Simulation summary

K2AlInSb2 in Cm, 1 + 1 superlattice | SG4 (remark: doubtful: the gap is so narrow that the bands may be inverted) | mean electron mass: 0.17 m_e